Calculated properties

RPBE-D3//r2SCAN+rVV10 predicts that AlMe2Cl adsorbed on aminated monoclinic HfO2(001), with 3.8 bridging NH2 and 3.8 bridging OH per nm² (adsorbed as the whole molecule, 0.95 per square nanometre) (remark: not checked against measurements; counts from the monomer, though the vapour can be largely dimers; the surface is metastable, as it has a lower form) has an E_ads (negative for stable adsorption) of -1.69 eV.

scalar-relativistic CCSD(T) predicts that an isolated pair of neutral Cu and Y atoms (lowest electronic state found, head-on collision, by centre-of-mass energy) (remark: not checked against measurements; less sure, as one determinant describes the pair poorly) has a turning-point distance for a collision energy of 3 eV of 1.763 Å, a turning-point distance for a collision energy of 10 eV of 1.526 Å, a turning-point distance for a collision energy of 30 eV of 1.288 Å, a turning-point distance for a collision energy of 100 eV of 1.027 Å and a turning-point distance for a collision energy of 300 eV of 0.807 Å.

PBEsol gives Hf0.25Zr0.75O2 in the monoclinic P21/c structure with 3.12% O-site vacancies, uncompensated (cell and ions relaxed to zero stress, single Zr24Hf8O62 SQS cell) (remark: not checked against measurements) a tr(ε^S)/3 (static, relative) of 20.5, a mean optical dielectric constant of 5.98, a minimum principal value of the static relative permittivity tensor at fixed strain of 16.6, a middle eigenvalue of the static dielectric tensor at fixed strain of 21.4 and a maximum principal value of the clamped static dielectric tensor (constant strain) of 23.4.

rev-vdW-DF2 gives a parallel bilayer of WS2 in AbA BcB stacking (at -1% biaxial strain, sites lettered from the bottom, anions in capitals) (remark: not checked against measurements) a dipole potential step (upper vacuum relative to lower vacuum) of -57.5 mV, an in-plane rigid-layer mode frequency of 17.4 cm-1, a layer-breathing mode (LBM) frequency for rigid layers of 29.5 cm-1, an energy difference between the two topmost valence bands at K of 65 meV and an average electrostatic potential at the top-layer atoms relative to the bottom-layer atoms of -56.3 mV.

DD-r2SCAN predicts that a nickel substitutional in C (space group Fd-3m) (M_tot = 3 μ_B at q = -1, M_tot = 2 μ_B at q = -2) (remark: the carrier changes its orbital on the way; such barriers missed their lab check, and real ones can be far lower) has a Marcus activation energy for electron capture by the defect in charge state -1 of 0.35 eV.

DD-r2SCAN gives an antimony substitutional next to an interstitial chlorine atom in Si (total magnetization (μB): 1 for q = +1, 0 for q = 0, metastable minimum for q = +1) (remark: it has rearranged away from the named sites; one charge is never the lowest (negative U); the pair isn't bound at some charges; such barriers missed their lab check, and real ones can be far lower) a Marcus activation energy for electron capture by the defect in charge state +1 of 0.48 eV.

PBEsol predicts that Ruddlesden-Popper-type Sr5Ti4O13 ((001) film at -1% biaxial strain, space group Ccce, the ideal Ruddlesden-Popper cell's axes a ≤ b) (remark: the same calculation in PBEsol on the r2SCAN+rVV10 structure missed its lab check) has an ε∞ along a of 5.89, a high-frequency relative permittivity ε∞ in the b direction of 5.89 and an ε∞ along c of 5.64.

r2SCAN+rVV10 gives wurtzite AlN doped with 8.33% In on the cation sites ((0001) epitaxial film, +3% biaxial strain, alloy modeled by one Al44In4N48 SQS, polarization reversal of 48 formula units along the lowest path found without constraints) a VTS per cation of 22.56 Å^3, a c/a ratio at the saddle point of 1.542 and a calculated Eg (at the transition state) of 3.30 eV.

r2SCAN+rVV10 predicts that the reaction [S]* + Mo(CO)6 → [S]Mo(CO)5* + CO at a full inhibitor layer of benzenethiol (bound by PhSH → C6H5* + S* + ½ H2; 2.0 per nm²) on clean W(110) surface (1.48 nm² surface unit cell) (remark: not checked against measurements; from a constrained structure, not a true saddle) has a transition-state energy referenced to the reactants at infinite separation of -0.36 eV and an activation barrier relative to the adsorbed state of 0.25 eV.

r2SCAN with spin–orbit coupling + Boltzmann transport with a constant mean free path predicts that 211 MAX phase Ta2AlC (structure optimized with r2SCAN) (remark: the same calculation in r2SCAN missed its lab check; so anisotropic that a polycrystal's value can lie far from the mean) has an ordinary Hall coefficient for B ∥ a and ωcτ ≪ 1 at 295 K (RH < 0 for electrons) of -4.17 ×10⁻¹⁰ m³/C, a low-field ordinary RH (295 K, H ∥ c) of -1.10 ×10⁻¹⁰ m³/C and a directionally averaged low-field Hall coefficient R0 at T = 295 K of -3.15 ×10⁻¹⁰ m³/C.

r2SCAN+rVV10 predicts that the reaction Si-C + NH3 → Si-NH2 + H-C of one molecule with one Si-C bond in amorphous SiCN:H dielectric whose H atomic fraction is 21% (represented by Si46N32C26H28) (single site chosen for low TS energy, bond length: 1.96 Å, attacked Si coordination: 1 H + 3 C, leaving C coordination: 4 Si, angles to the bond at that C: 87°, 99°, 117°) (remark: not checked against measurements; the glass is a bond-switching model; this glass's gap and easiest reactions may be those of defects) has a relative energy ΔE of the reactant complex (free gas + empty glass = 0) of -0.33 eV.

r2SCAN predicts that the (0001) I1 intrinsic stacking fault in InAs (space group P63mc) (remark: not checked against measurements) has a planar fault energy of -15.2 mJ/m² and an unrelaxed fault energy of -14.8 mJ/m².